DFT results

## P63/mmc BaAgP(11-20) on Fm-3m BaF2(111), fit 2
r2SCAN+rVV10 with HSE06 band edges results
valence band discontinuity ΔE<sub>v</sub> (positive if higher in the film): 5.85 eV
conduction band discontinuity ΔE<sub>c</sub> (positive if higher in the film): -2.25 eV

## tantalum(V) nitride (110) (Cmcm) with a copper zinc germanium sulfide (001) (I-42m) overlayer
r2SCAN+rVV10 with HSE06 band edges results
valence band discontinuity ΔE<sub>v</sub> (positive if higher in the film): 1.20 eV
conduction band discontinuity ΔE<sub>c</sub> (positive if higher in the film): 0.627 eV

## gallium(II) sulfide (0001) (P6<sub>3</sub>/mmc) with a bismuth oxyfluoride (001) (P4/nmm) overlayer
r2SCAN+rVV10 with HSE06 band edges results
valence band discontinuity ΔE<sub>v</sub> (positive if higher in the film): -1.31 eV
conduction band discontinuity ΔE<sub>c</sub> (positive if higher in the film): 0.611 eV

## Pnma K2SO4(001) on P42/mnm SnO2(101), fit 2
r2SCAN+rVV10 with HSE06 band edges results
valence band discontinuity ΔE<sub>v</sub> (positive if higher in the film): -0.165 eV
conduction band discontinuity ΔE<sub>c</sub> (positive if higher in the film): 4.56 eV

## P-3m1 Mg3Nb6O11(11-20) on Fd-3m Si(110)
r2SCAN+rVV10 with HSE06 band edges results
valence band discontinuity ΔE<sub>v</sub> (positive if higher in the film): 0.114 eV
conduction band discontinuity ΔE<sub>c</sub> (positive if higher in the film): 0.180 eV

## MgSe<sub>2</sub> (110) (Pa-3) with a BaAu<sub>2</sub>P<sub>4</sub> (001) (Fddd) overlayer
r2SCAN+rVV10 with HSE06 band edges results
valence band discontinuity ΔE<sub>v</sub> (positive if higher in the film): 1.14 eV
conduction band discontinuity ΔE<sub>c</sub> (positive if higher in the film): -0.755 eV

## calcium stannate (001) (Pnma) with a cadmium sulfide (110) (F-43m) overlayer
r2SCAN+rVV10 with HSE06 band edges results
valence band discontinuity ΔE<sub>v</sub> (positive if higher in the film): 1.24 eV
conduction band discontinuity ΔE<sub>c</sub> (positive if higher in the film): -0.854 eV

## R-3m Sb2Te3(0001) on P43212 ZnP2(001)
r2SCAN+rVV10 with HSE06 band edges results
valence band discontinuity ΔE<sub>v</sub> (positive if higher in the film): 0.462 eV
conduction band discontinuity ΔE<sub>c</sub> (positive if higher in the film): -1.45 eV

## P-4m2 InGaAs2(100) [zincblende (110)] on Pbam Bi2Al4O9(100), fit 2
r2SCAN+rVV10 with HSE06 band edges results
valence band discontinuity ΔE<sub>v</sub> (positive if higher in the film): 2.47 eV
conduction band discontinuity ΔE<sub>c</sub> (positive if higher in the film): -0.831 eV

## barium titanate (100) (P4mm) with a praseodymium oxychloride (001) (P4/nmm) overlayer
r2SCAN+rVV10 with HSE06 band edges results
remark: 4f levels left out
valence band discontinuity ΔE<sub>v</sub> (positive if higher in the film): -1.38 eV
conduction band discontinuity ΔE<sub>c</sub> (positive if higher in the film): 1.22 eV

## SrZnF<sub>4</sub> (001) (I4<sub>1</sub>/a) with a Sr<sub>3</sub>BiN (100) (Pm-3m) overlayer
r2SCAN+rVV10 with HSE06 band edges results
valence band discontinuity ΔE<sub>v</sub> (positive if higher in the film): 6.79 eV
conduction band discontinuity ΔE<sub>c</sub> (positive if higher in the film): -0.145 eV

## silicon (110) (Fd-3m) with a SrGa<sub>4</sub>O<sub>7</sub> (100) (C2/c) overlayer, lattice match 2
r2SCAN+rVV10 with HSE06 band edges results
valence band discontinuity ΔE<sub>v</sub> (positive if higher in the film): -2.72 eV
conduction band discontinuity ΔE<sub>c</sub> (positive if higher in the film): 0.542 eV

## yttrium dititanate (110) (Fd-3m) with a niobium iron antimonide (110) (F-43m) overlayer
r2SCAN+rVV10 with HSE06 band edges results
valence band discontinuity ΔE<sub>v</sub> (positive if higher in the film): 3.35 eV
conduction band discontinuity ΔE<sub>c</sub> (positive if higher in the film): 0.109 eV

## Imm2 SrSi6N8(100) on Pm-3m BaSnO3(100)
r2SCAN+rVV10 with HSE06 band edges results
valence band discontinuity ΔE<sub>v</sub> (positive if higher in the film): 1.79 eV
conduction band discontinuity ΔE<sub>c</sub> (positive if higher in the film): 3.65 eV

## LaCuO<sub>2</sub> (01-12) (R-3m) with a zinc telluride (100) (F-43m) overlayer
r2SCAN+rVV10 with HSE06 band edges results
valence band discontinuity ΔE<sub>v</sub> (positive if higher in the film): 1.61 eV
conduction band discontinuity ΔE<sub>c</sub> (positive if higher in the film): -0.173 eV

## potassium bromide (110) (Fm-3m) with a zinc germanium arsenide (110) (I-42d) overlayer
r2SCAN+rVV10 with HSE06 band edges results
valence band discontinuity ΔE<sub>v</sub> (positive if higher in the film): 2.74 eV
conduction band discontinuity ΔE<sub>c</sub> (positive if higher in the film): -1.75 eV